Simulation summary

formula; space group; theory; result
C₂₈H₁₈N₄O₂; P1̄, No. 2; r2SCAN+rVV10; "2p orbital population per C atom (occupied states) 2.7; mean energy of the filled carbon 2p states measured from the valence band edge -5.36 eV; 1s orbital population per H atom (occupied states) 0.7; mean energy of the filled hydrogen 1s states measured from the valence band edge -5.96 eV; 2p orbital population per O atom (occupied states) 4.1; mean energy of the filled oxygen 2p states measured from the valence band edge -4.70 eV"
Ba₂MnS₃; Pnma, No. 62; r2SCAN+rVV10; "5p orbital population per Ba atom (occupied states) 6.0; mean energy of the filled barium 5p states measured from the valence band edge -12.18 eV; 3d orbital population per Mn atom (occupied states) 5.4; mean energy of the filled manganese 3d states measured from the valence band edge -2.33 eV; 3p orbital population per S atom (occupied states) 5.3; mean energy of the filled sulfur 3p states measured from the valence band edge -1.94 eV"
In₃MgSr₂; Cm, No. 8; r²SCAN; "5s orbital population per In atom (occupied states) 1.3; occupied In 5s band centre relative to EF -5.52 eV; 5p orbital population per In atom (occupied states) 2.8; occupied In 5p band centre relative to EF -1.86 eV"
I₃Mn₃O₉Sb₅; P1̄, No. 2; r2SCAN+U+rVV10; "3d orbital population per Mn atom (occupied states) 5.2; mean energy of the filled manganese 3d states measured from the valence band edge -2.80 eV; 5s orbital population per Sb atom (occupied states) 1.6; mean energy of the filled antimony 5s states measured from the valence band edge -6.82 eV; 5p orbital population per Sb atom (occupied states) 1.6; mean energy of the filled antimony 5p states measured from the valence band edge -4.09 eV"
GaGeMn; P4/nmm, No. 129; r²SCAN; "3d orbital population per Mn atom (occupied states) 5.7; occupied Mn 3d band centre relative to EF -2.80 eV; 4s orbital population per Ga atom (occupied states) 1.2; occupied Ga 4s band centre relative to EF -6.45 eV; 4p orbital population per Ga atom (occupied states) 2.1; occupied Ga 4p band centre relative to EF -4.30 eV"
KLuMo₂O₈; Pbcn, No. 60; r²SCAN; "4d orbital population per Mo atom (occupied states) 3.4; mean energy of the filled molybdenum 4d states measured from the valence band edge -3.86 eV; 2p orbital population per O atom (occupied states) 4.8; mean energy of the filled oxygen 2p states measured from the valence band edge -2.13 eV"
AlGa₂Zn₉; P4/mmm, No. 123; r²SCAN; "3p orbital population per Al atom (occupied states) 3.3; occupied Al 3p band centre relative to EF -4.21 eV"
Ag₂IrLa₈; C2/m, No. 12; r²SCAN; "5d orbital population per La atom (occupied states) 2.3; occupied La 5d band centre relative to EF -1.30 eV; 4f orbital population per La atom (occupied states) 0.1; occupied La 4f band centre relative to EF -1.17 eV; 5d orbital population per Ir atom (occupied states) 7.9; occupied Ir 5d band centre relative to EF -2.62 eV"
K₂NpSe₄Sn; P2/m, No. 10; r2SCAN+rVV10; "3p orbital population per K atom (occupied states) 6.0; mean energy of the filled potassium 3p states measured from the valence band edge -14.10 eV; 6d orbital population per Np atom (occupied states) 2.3; 5f orbital population per Np atom (occupied states) 3.9; mean energy of the filled neptunium 5f states measured from the valence band edge -1.35 eV; 5s orbital population per Sn atom (occupied states) 1.9"
Ir₂Si₄Y₃; C2/m, No. 12; r²SCAN; "4d orbital population per Y atom (occupied states) 2.0; occupied Y 4d band centre relative to EF -2.67 eV; 5d orbital population per Ir atom (occupied states) 8.2; occupied Ir 5d band centre relative to EF -3.02 eV; 3p orbital population per Si atom (occupied states) 3.0; occupied Si 3p band centre relative to EF -3.46 eV"
IrNi₄Pd; P4/mmm, No. 123; r²SCAN; "3d orbital population per Ni atom (occupied states) 8.8; occupied Ni 3d band centre relative to EF -2.18 eV; 5d orbital population per Ir atom (occupied states) 8.0; occupied Ir 5d band centre relative to EF -3.60 eV; 4d orbital population per Pd atom (occupied states) 9.3; occupied Pd 4d band centre relative to EF -3.35 eV"
trirutile-type Li2MoF6; P42/mnm; r2SCAN+U; "4d orbital population per Mo atom (occupied states) 3.4; mean energy of the filled molybdenum 4d states measured from the valence band edge -3.86 eV; 2p orbital population per F atom (occupied states) 5.6; mean energy of the filled fluorine 2p states measured from the valence band edge -4.27 eV"
Au₆In₂Sn; C2/m, No. 12; r²SCAN; "5s orbital population per Sn atom (occupied states) 1.7; occupied Sn 5s band centre relative to EF -7.28 eV; 5p orbital population per Sn atom (occupied states) 2.7; occupied Sn 5p band centre relative to EF -4.04 eV"
GaTa₂V₃; R3̄m, No. 166; r²SCAN; "5d orbital population per Ta atom (occupied states) 4.0; occupied Ta 5d band centre relative to EF -1.69 eV; 3d orbital population per V atom (occupied states) 4.0; occupied V 3d band centre relative to EF -1.45 eV; 4s orbital population per Ga atom (occupied states) 1.1; occupied Ga 4s band centre relative to EF -7.48 eV"
Cu₅La₂Pt; Cmcm, No. 63; r²SCAN; "3d orbital population per Cu atom (occupied states) 9.7; occupied Cu 3d band centre relative to EF -3.07 eV"
CaZn(AsO4)(OH); P212121; r²SCAN; "3d orbital population per Zn atom (occupied states) 9.9; mean energy of the filled zinc 3d states measured from the valence band edge -4.10 eV; 1s orbital population per H atom (occupied states) 0.3; mean energy of the filled hydrogen 1s states measured from the valence band edge -6.38 eV; 4s orbital population per As atom (occupied states) 0.5; mean energy of the filled arsenic 4s states measured from the valence band edge -8.83 eV"
NpHfN2Te; P21/m; r²SCAN; "6d orbital population per Np atom (occupied states) 1.8; mean energy of the filled neptunium 6d states measured from the valence band edge -3.87 eV; 5f orbital population per Np atom (occupied states) 3.9; mean energy of the filled neptunium 5f states measured from the valence band edge -1.26 eV; 5d orbital population per Hf atom (occupied states) 2.1; mean energy of the filled hafnium 5d states measured from the valence band edge -3.85 eV"
Al₄Ge₆La₃; P3̄m1, No. 164; r²SCAN; "5d orbital population per La atom (occupied states) 2.1; occupied La 5d band centre relative to EF -2.75 eV; 4f orbital population per La atom (occupied states) 0.2; occupied La 4f band centre relative to EF -1.83 eV; 3p orbital population per Al atom (occupied states) 1.8; occupied Al 3p band centre relative to EF -4.78 eV"
Sc4RhInGa2; R-3m; r²SCAN; "5p orbital population per In atom (occupied states) 2.4; occupied In 5p band centre relative to EF -2.95 eV; 4s orbital population per Ga atom (occupied states) 1.2; occupied Ga 4s band centre relative to EF -6.80 eV; 4p orbital population per Ga atom (occupied states) 2.5; occupied Ga 4p band centre relative to EF -2.68 eV"
La2Pt4Al3; Cmce; r²SCAN; "5d orbital population per La atom (occupied states) 2.2; occupied La 5d band centre relative to EF -3.16 eV; 4f orbital population per La atom (occupied states) 0.2; occupied La 4f band centre relative to EF -2.55 eV; 5d orbital population per Pt atom (occupied states) 9.0; occupied Pt 5d band centre relative to EF -3.84 eV"
NdO₄Sb; P2₁/c, No. 14; r²SCAN; "2p orbital population per O atom (occupied states) 5.0; mean energy of the filled oxygen 2p states measured from the valence band edge -1.84 eV"
AuCaGe₂Pd; I4̄m2, No. 119; r²SCAN; "4d orbital population per Pd atom (occupied states) 9.4; occupied Pd 4d band centre relative to EF -3.25 eV; 5d orbital population per Au atom (occupied states) 9.6; occupied Au 5d band centre relative to EF -5.34 eV; 4s orbital population per Ge atom (occupied states) 1.5; occupied Ge 4s band centre relative to EF -9.02 eV"
Ge₄Ni₄ScZr₂; Immm, No. 71; r²SCAN; "4s orbital population per Ge atom (occupied states) 1.4; occupied Ge 4s band centre relative to EF -9.46 eV; 4p orbital population per Ge atom (occupied states) 3.2; occupied Ge 4p band centre relative to EF -3.56 eV"
Ba₂FeTe₃; Pnma, No. 62; r2SCAN+rVV10; "5p orbital population per Te atom (occupied states) 5.2; mean energy of the filled tellurium 5p states measured from the valence band edge -2.30 eV"
CuMo₂O₈Zn; P1, No. 1; r2SCAN+U; "2p orbital population per O atom (occupied states) 4.9; mean energy of the filled oxygen 2p states measured from the valence band edge -2.57 eV"
BaMo₂O₁₁Se₂; Cmc2₁, No. 36; r²SCAN; "2p orbital population per O atom (occupied states) 4.8; mean energy of the filled oxygen 2p states measured from the valence band edge -2.30 eV"
La₄Ni₂Pd; Cc, No. 9; r²SCAN; "4d orbital population per Pd atom (occupied states) 9.2; occupied Pd 4d band centre relative to EF -3.39 eV"
SrMg2Al2N4; Cm; r²SCAN; "3p orbital population per Al atom (occupied states) 0.9; mean energy of the filled aluminum 3p states measured from the valence band edge -3.20 eV; 2p orbital population per N atom (occupied states) 4.8; mean energy of the filled nitrogen 2p states measured from the valence band edge -2.04 eV"
C10H18MnN2O8; P21/c; r2SCAN+rVV10; "2p orbital population per C atom (occupied states) 2.6; mean energy of the filled carbon 2p states measured from the valence band edge -7.01 eV; 2p orbital population per O atom (occupied states) 4.8; mean energy of the filled oxygen 2p states measured from the valence band edge -5.44 eV"
NiO₃Si; C2/c, No. 15; r2SCAN+U; "3d orbital population per Ni atom (occupied states) 8.2; mean energy of the filled nickel 3d states measured from the valence band edge -2.51 eV; 3p orbital population per Si atom (occupied states) 0.9; mean energy of the filled silicon 3p states measured from the valence band edge -5.23 eV; 2p orbital population per O atom (occupied states) 5.2; mean energy of the filled oxygen 2p states measured from the valence band edge -3.50 eV"
C₁₆H₂₄Br₂N₄O₂S₂; P1̄, No. 2; r2SCAN+rVV10; "2p orbital population per C atom (occupied states) 2.7; mean energy of the filled carbon 2p states measured from the valence band edge -5.28 eV; 1s orbital population per H atom (occupied states) 0.6; mean energy of the filled hydrogen 1s states measured from the valence band edge -6.16 eV; 2p orbital population per O atom (occupied states) 5.0; mean energy of the filled oxygen 2p states measured from the valence band edge -4.74 eV"
CrNb₂O₆; C2/c, No. 15; r2SCAN+U; "3d orbital population per Cr atom (occupied states) 4.4; mean energy of the filled chromium 3d states measured from the valence band edge -1.07 eV; 4d orbital population per Nb atom (occupied states) 2.5; mean energy of the filled niobium 4d states measured from the valence band edge -5.12 eV; 2p orbital population per O atom (occupied states) 4.9; mean energy of the filled oxygen 2p states measured from the valence band edge -3.93 eV"